wulfenite (PbMoO4) in I41/a
functional: r²SCAN
net spin moment: 0.00 μB/atom

TlScO2 in R-3m
functional: r2SCAN+rVV10
net spin moment: 0.00 μB/atom

LiBa3N in P63/mmc
functional: GGA-PBE
net spin moment: 0.00 μB/atom

WTeO6 in R-3
functional: r2SCAN+D4
net spin moment: 0.00 μB/atom

LuYPd2 in Fm-3m
functional: r²SCAN
net spin moment: 0.00 μB/atom

PbErBiO4 in P42/m
functional: r²SCAN
remark: 4f moments left out
net spin moment: 0.00 μB/atom

L12 Zr3Al
functional: GGA-PBE
net spin moment: 0.00 μB/atom

Lu3Ga5O12 garnet
functional: r²SCAN
net spin moment: 0.00 μB/atom

BaIr2B2 in I4/mmm
functional: GGA-PBE
net spin moment: 0.00 μB/atom

ZrGeTe in P4/nmm
functional: r2SCAN+rVV10
net spin moment: 0.00 μB/atom

CaAuSb in P63mc
functional: r2SCAN+rVV10
net spin moment: 0.00 μB/atom

Cu3PaS4 in P-43m
functional: r2SCAN+rVV10
net spin moment: 0.00 μB/atom

NiPtGa2 in Fm-3m
functional: r²SCAN
net spin moment: 0.00 μB/atom

Mg2PtF2 in P-3m1
functional: r²SCAN
net spin moment: 0.00 μB/atom

Cs2ThCl6 in Fm-3m
functional: r2SCAN+rVV10
net spin moment: 0.00 μB/atom

BaSrMgGe2 in Amm2
functional: r²SCAN
net spin moment: 0.00 μB/atom

KYS2 in R-3m
functional: r²SCAN
net spin moment: 0.00 μB/atom

Pd2TlIn2 in P-3m1
functional: GGA-PBE
net spin moment: 0.00 μB/atom

Sr2Pd6Tl in C2/m
functional: r²SCAN
net spin moment: 0.00 μB/atom

GaSnO3Cl in R-3
functional: r2SCAN+rVV10
net spin moment: 0.00 μB/atom

TiNb4Sb4 in I4/m
functional: DFT-LDA
net spin moment: 0.00 μB/atom

BiIO6 in R3
functional: optB86b-vdW
net spin moment: 0.00 μB/atom

KZrSe2 in R-3m
functional: GGA-PBE
net spin moment: 0.00 μB/atom

LaTe2 in I4/mmm
functional: GGA-PBE
net spin moment: 0.00 μB/atom